First-principles data

ordered Cs0.75Rb0.25BrF (Amm2) by PET-MAD-S 1.6 (machine-learned potential) => modulus of rigidity (Hill average) 8.04 GPa, modulus of elasticity (Hill average) 21.35 GPa, ω_max(Γ) of the simulation cell 291.2 cm-1, formation energy referenced to the I4/mmm phases of RbBrF and CsBrF 6.400 meV/atom, Voigt-Reuss-Hill Poisson ratio ν_VRH 0.328, polycrystalline longitudinal sound velocity 2.785 km/s
CoNbGe2 (P4/nmm), (100) surface, 12.9 Å film by PBEsol => work function φ 4.5 eV